{"formula": "gaseous Zr(OH)⁺", "case": "triplet, cation of: hydroxozirconium", "xc": "ωB97X-D3(BJ)", "Zr-O distance [Å]": 1.831}
{"formula": "a-InGaZnO (In:Ga:Zn = 2:1:2)", "case": "Ga atom (bonded to 5 O; 3.61 Å from the defect) at interstitial H (charge -1; as H on metal; nearest metals Ga at 1.6 Å, Ga at 2.1 Å, Zn at 2.9 Å, Ga at 3.2 Å and Ga at 3.2 Å)", "xc": "LAK on r²SCAN geometries", "remark": "such values missed their lab check; a learned potential made the glass; usually not the lowest form at this charge; the sign means little, as η is near 1", "quadrupole coupling C_Q of ⁷¹Ga [MHz]": -11.9}
{"formula": "EtOH adsorbed on β-Si3N4(0001) with 6.0 F and 6.0 NH per nm²", "case": "coverage 0.67 per nm², intact", "xc": "CCSD(T)-corrected RPA+rSE//r²SCAN+rVV10", "remark": "not checked against measurements", "adsorption energy (negative if bound) [eV]": -0.51}
{"formula": "amorphous indium gallium oxide with an atomic In:Ga ratio of 1:1", "case": "In atom (neighbours O at 2.01, 2.11, 2.14, 2.16, 2.29 and 2.45 Å; nearest metal Ga at 3.10 Å; 2.45 Å from the defect) at an O vacancy (charge +2; the missing O was bonded to 1 In and 2 Ga; nearest metals Ga at 1.9 Å, In at 2.5 Å, Ga at 2.7 Å, In at 3.4 Å and Ga at 3.5 Å)", "xc": "HSE06 ΔSCF on r²SCAN geometries", "remark": "not checked against measurements; a learned potential made the glass; includes a lasting rearrangement of the glass; without the cell's charged background, about 0.2 eV higher per unit of positive charge", "core-level In 3d binding-energy shift (relative to its element's mean in the defect-free film) [eV]": 0.16}
{"formula": "gas-phase dissociation AsHPh⁻ → AsPh⁻ + H", "xc": "ωB97M-V//ωB97X-D3(BJ)", "remark": "not checked against measurements", "dissociation energy at 0 K [eV]": 3.09}
{"formula": "clean tungsten (110) surface", "case": "reaction HfCp(NMe2)3 → Hf(NMe2)3* + C5H5* (HfCp(NMe2)3 = (cyclopentadienyl)tris(dimethylamido)hafnium), 1.13 nm² cell", "xc": "RPBE//r²SCAN+rVV10", "remark": "not checked against measurements", "reaction energy (from the separated reactants to the adsorbed products) [eV]": 0.19}
{"formula": "the gas-phase dissociation MoCp2Cl⁻ → MoCp2⁻ + Cl", "xc": "ωB97M-V//ωB97X-D3(BJ)", "remark": "not checked against measurements", "dissociation energy at 0 K [eV]": 4.08}
{"formula": "antipolar orthorhombic (Pbca) Hf0.5Zr0.5O2 with Gd on 12.5% of the cation sites and compensating vacancies on 3.12% of the O sites", "case": "stress-free, one quasi-random Hf14Zr14Gd4O62 cell", "xc": "HSE06 on r²SCAN+rVV10 geometries", "remark": "not checked against measurements", "energy relative to the polar Pca21 phase [meV per formula unit]": 1.6}
{"formula": "freestanding rutile-type TiO₂ (P42/mnm) nanosheet with (001) faces and a thickness of 12 cation layers", "case": "bare", "xc": "one-shot HSE06 on r²SCAN+rVV10 orbitals and geometries", "remark": "not checked against measurements; one-shot gaps come out too wide in this compound; the k-mesh can miss a band edge", "electron affinity (mean of both faces) [eV]": 2.84, "calculated band gap (counting any surface states) [eV]": 4.05}
{"formula": "a-SiO₂ slab with 4.1 surface OH per nm²", "case": "reaction O-H* + Ru(chd)(CO)3 → O-Ru(CO)3(chd·H)* (Ru(chd)(CO)3 = tricarbonyl(1,3-cyclohexadiene)ruthenium) at a full inhibitor layer of trimethoxy(propyl)silane (bound by Si(nPr)(OMe)3 + H* → SiC5H13O2* + CH4O; 2.8 per nm²), 1.45 nm² cell, gas at 10 Pa", "xc": "transition-state theory on HSE06-D3(BJ)//r²SCAN+rVV10", "remark": "not checked against measurements; from a constrained structure, not a true saddle; one patch of a glass that a learned potential made; the slab has a lower form; with estimated vibrations", "log10 of the rate constant of the reaction from the adsorbed state in s⁻¹ (250 °C)": -46.7}
{"formula": "a-InGaZnO₄ slab with 6.9 surface OH per nm²", "case": "tetrakis(dimethylamido)hafnium adsorbed on a full inhibitor layer of aniline (bound by aniline + OH* → C6H6N* + H2O; 4.3 per nm²), 1.16 nm² cell", "xc": "optB88-vdW//r²SCAN+rVV10", "remark": "not checked against measurements; one patch of a glass that a learned potential made; the slab has a lower form", "molecular adsorption energy (negative if bound) [eV]": -1.07}
{"formula": "deposition of solid Mo from gaseous Mo(CH₂CHCH₂)₄ and N₂H₄ by Mo(CH₂CHCH₂)₄ + 6 N₂H₄ → Mo + 12 HCN + 16 H₂, with all other species gaseous", "xc": "ωB97M-V with measured sublimation enthalpies", "remark": "this method missed its lab check", "reaction enthalpy at 298 K [eV]": 8.40}